Calculated properties

Cs2SeCl4Br2 (space group I4/mmm, No. 139); HISS; calculated smallest direct gap: 3.609 eV; hole mass (harmonic mean over directions): 1.580 m_e; shear modulus (Hill average): 5.59 GPa; Young's modulus (Hill average): 14.03 GPa; elastic constant C11: 18.72 GPa; elastic constant C12: 4.81 GPa
marcasite iron ditelluride (space group Pnnm, No. 58), under 4.5 GPa; PBEsol; density of states within about 0.2 eV of the Fermi level: 0.116 states/eV per atom; shear modulus (Hill average): 88.82 GPa; Young's modulus (Hill average): 217.8 GPa; Poisson's ratio (Hill average): 0.226; longitudinal speed of sound in a polycrystal: 5.349 km/s; transverse speed of sound in a polycrystal: 3.182 km/s
Hf3TaCN3 (space group Pm-3m); HSE12s; density of states within about 0.2 eV of the Fermi level: 0.263 states/eV per atom
TaSnTiSe6 (space group P3m1, No. 156), (10-10) biaxial strain, ε = -1%; rev-vdW-DF2; calculated band gap: 0.00 eV